Computed values

harmonic transition-state theory on optB88-vdW//rev-vdW-DF2 run on Me-amd ligand loss from AlH(Me-amd)* to give AlH* and Me-amd* on the (0001) surface of ruthenium, Me-amd: N,N'-dimethylacetamidinate (remark: the same calculation in rev-vdW-DF2 missed its lab check on barriers) finished: log10 of the rate constant of the forward reaction in s⁻¹ at 200 °C = 3.8, log10 of the rate constant of the forward reaction in s⁻¹ at 300 °C = 4.9, log10 of the rate constant of the forward reaction in s⁻¹ at 400 °C = 5.7, log10 of the reverse rate constant in s⁻¹ at 300 °C, per site at unit coverages = 10.0
harmonic transition-state theory on optB88-vdW//rev-vdW-DF2 run on SiBr3I_ads → SiBr2I_ads + Br_ads on silicon-terminated TiSi2(111) with the C54 structure (remark: the same calculation in rev-vdW-DF2 missed its lab check on barriers) finished: log10 of the rate constant of the forward reaction in s⁻¹ at 200 °C = 9.1, log10 of the rate constant of the forward reaction in s⁻¹ at 300 °C = 9.7, log10 of the rate constant of the forward reaction in s⁻¹ at 400 °C = 10.1, log10 of the reverse rate constant in s⁻¹ at 300 °C, per site at unit coverages = -0.1, log10 of the probability of reaction per surface impingement from the gas at 300 °C = -2.3
r2SCAN ΔSCF on r2SCAN+rVV10 geometries run on amorphous SiO2 surface at a coverage of 4.1 OH per nm², surface O atom (bonded to 2 Si, and to Hf of the adsorbate; 0.7 Å below the adsorbate-free surface's top heavy atom) beside intact adsorbed Hf(NEtMe)4, surface coverage 0.69 nm⁻² (remark: its lab check passed, but had no case like this; one small patch, and a learned potential made the glass; the surface is metastable, as it has a lower form; at best metastable, as a reacted form is lower) finished: O 1s XPS binding energy referred to the vacuum level of the surface before adsorption and calibrated to a single measured peak = 537.37 eV, XPS chemical shift of O 1s from the substrate component = -0.83 eV, O 1s initial-state shift vs. the substrate line = -0.28 eV, O 1s final-state shift vs. the substrate line = -0.55 eV
ωB97M-V/SMD//B3LYP-D4 with no outer waters run on aqueous complexation reaction [Zn(H2O)6]2+ + C3H3NS = [Zn(C3H3NS)(H2O)5]2+ + H2O, ligand, in any protonation state: thiazole (remark: this method missed its lab check; the method's mean absolute error on like measurements is 8.1 log units) finished: log₁₀ K_bind (25 °C) = 0.9, ΔrG° at 25 °C = -5.3 kJ/mol
r2SCAN run on amorphous In-Ga-O with In:Ga = 1:1, In atom (bonded to 5 O; 3.51 Å from the defect) at interstitial H (charge -1; as H on metal; nearest metals In at 1.7 Å, In at 2.0 Å, Ga at 3.2 Å, Ga at 3.5 Å and In at 3.5 Å) (remark: not checked against measurements; a learned potential made the glass; usually not the lowest form at this charge; includes a lasting rearrangement of the glass; without the cell's charged background, about 0.2 eV higher per unit of positive charge; with the core hole its sign may differ) finished: In 1s binding energy shift in the initial-state approximation, relative to the In mean in the pristine film = -0.31 eV, initial-state ΔBE(In 1s) vs. the same atom without the defect = 0.03 eV
r2SCAN run on polar orthorhombic (Pca2_1) ZrO2, Y on 6.25% of cation sites, Ce on 3.12% of cation sites, compensating O vacancies on 1.56% of O sites, zero external stress, one special quasi-random Zr29Y2CeO63 cell, domain-wall-free switching with interchange of the spacer and polar layers (remark: the same calculation in r2SCAN+rVV10 missed its lab check; real films switch at far lower fields) finished: intrinsic switching field from the maximum slope of the energy path, forward = 6.9 MV/cm, Ec (intrinsic, max. path slope, backward) = 4.9 MV/cm
r2SCAN+rVV10 run on one Zn atom on free-standing pristine monolayer 1H-MoS2, where it lands finished: QB(Zn) = 0.10 e, local magnetic moment on the Zn atom from Hirshfeld partitioning = 0.00 μB, total spin magnetic moment = 0 μB, nearest-neighbour Zn–S distance = 3.22 Å
r2SCAN run on polar Pca2₁ HfO2 containing Sr on 6.25% of cation sites together with compensating O-site vacancies on 3.12% of O sites, fully relaxed Hf30Sr2O62 supercell, one special quasi-random structure (remark: not checked against measurements) finished: direction-averaged optical permittivity = 4.60